DFT results

When HfZr3N4 in R-3m (-1.5% uniaxial strain along [0001]) is calculated with PBEsol (remark: doubtful), the E_strain is 2.962 meV atom⁻¹.
We ran PBE on monoclinic BaBiO3 in C2/m, no. 12 ((100) plane strained biaxially by +2%) and found that its E_strain is 8.487 meV atom⁻¹, its mean in-plane stress (negative in compression) is 3.998 GPa and its density of states within about 0.2 eV of the Fermi energy is 0.038 states/eV per atom.
When InAlO3 in P63/mmc (+2% biaxial strain in the (10-10) plane) is calculated with PET-OMAD-S (machine-learned potential), the E_strain is 7.941 meV atom⁻¹ and the mean in-plane stress (negative in compression) is 5.680 GPa.
When GeO8Si2Sn in C2, no. 5 ((010) plane strained biaxially by +2%) is calculated with MACE-MPA-0 (machine-learned potential), the E_strain is 1.965 meV atom⁻¹ and the mean in-plane stress (negative in compression) is 0.943 GPa.
When Hf3Se8Zr in P2/m, no. 10 (ε_biax = +1.5% in the (100) plane, all other strains zero) is calculated with PBE+D3(BJ), the E_strain is 4.522 meV atom⁻¹ and the mean in-plane stress (negative in compression) is 2.009 GPa.
When B4CoFe2Ni in Pm, no. 6 ((010) plane strained biaxially by +2%) is calculated with MACE-MPA-0 (machine-learned potential), the E_strain is 5.313 meV atom⁻¹ and the mean in-plane stress (negative in compression) is 5.348 GPa.
When Mo4S3Se5 in P3m1, no. 156 ((0001) plane strained biaxially by -0.8%) is calculated with MACE-MPA-0+D3(BJ) (machine-learned potential), the E_strain is 2.073 meV atom⁻¹ and the mean in-plane stress (negative in compression) is -2.195 GPa.
When chalcopyrite MgN2Si in I-42d, no. 122 (+1.6% axial strain along [001] at fixed cross-section) is calculated with PBE, the E_strain is 1.631 meV atom⁻¹ and the uniaxial stress (tension positive) is 3.142 GPa.